Calculated properties

| Compound | Symmetry | System | Functional | Remark | Result | measured |
|---|---|---|---|---|---|---|
| GaAlO3 | P21 | +1.5% uniaxial strain along [100] | PBEsol | - | volume per atom 14.0 Å3/atom | - |
| WN2 (tungsten nitride) | Fd-3m | +4.5% strain along the [001] axis, no transverse cell relaxation | PBE | - | mean distance to the closest neighbouring atom 1.885 angstrom; distance from tungsten to the closest atom in its first coordination shell 1.885 angstrom; longest W–neighbour distance in the first coordination sphere 1.885 angstrom | - |
| CuSnO2 (copper tin oxide) | - | free-standing 2D crystal, +0.75% in-plane biaxial strain | PBE | - | E_strain 1.011 meV/atom | - |
| Sn3PbS2Se2 | - | free-standing 2D crystal, +1.5% in-plane biaxial strain | PBE0@PBE | doubtful | conduction band minimum below the vacuum level 2.83 eV | - |
| ordered Sn0.5Ge0.5S | Cm | - | GW (G0W0 from LDA) | doubtful: the step to a band edge, which was taken from another method's bands, may not hold here | theoretical band gap E_g 0.00 eV | - |
| KScO2 (potassium scandium oxide) | R-3m | uniaxial strain ε = -3% along [1-100] | PBEsol | - | volume per atom 13.3 Å3/atom | - |
| InGa3N2As2 | Pm | +0.75% biaxial strain in the (001) plane | PBEsol | - | cell length a 6.116 angstrom; length of lattice vector b 3.607 angstrom; cell length c 6.366 angstrom; volumetric mass density 5.937 g/cm^3; mean distance to the closest neighbouring atom 2.134 angstrom; distance from gallium to the closest atom in its first coordination shell 1.979 angstrom | - |
| ordered Hf0.6Zr0.4S2 | - | free-standing 2D crystal | RPBE | - | conduction band minimum below the vacuum level 5.13 eV | - |
| AlIn2GaAs4 | P-42m | +1.6% uniaxial strain along [001], other dimensions held | PBEsol | without LO-TO splitting | highest-frequency Γ mode without LO–TO splitting 327 cm-1 | - |
| PrFe2Ge2 | I4/mmm | - | PBEsol | - | cell length a 4.032 angstrom; cell length c 9.757 angstrom; volumetric mass density 8.330 g/cm^3; mean distance to the closest neighbouring atom 2.477 angstrom; distance from iron to the closest atom in its first coordination shell 2.312 angstrom; longest Fe–neighbour distance in the first coordination sphere 2.312 angstrom | a = 4.055, c = 10.524 Å (ThCr2Si2 type, powder, X-ray diffraction) |
| TaTi3Ge4Si4 | C2 | - | PBE | doubtful: it includes the strain energy of another functional's geometry | ΔE_f -0.44 eV per atom | - |
| β-quartz SiO2 | - | - | HSE06 | - | theoretical band gap E_g 7.43 eV | SiO2 (quartz, P3121): band gap = 9.0 eV (approximate) |